DFT results

CaMg2VO4 (Cmmm); PBEsol (remark: not the ground state); enthalpy of mixing ΔH$_{mix}$ from the Cmmm end members Mg$_{3}$VO$_{4}$ and Ca$_{3}$VO$_{4}$ 45.84 meV per atom; Poisson's ratio (Hill) 0.226; aggregate compressional wave velocity V$_{P}$ 8.264 km s⁻¹; isotropic aggregate V$_{S}$ 4.915 km s⁻¹; Debye temperature derived from elastic moduli 740.5 K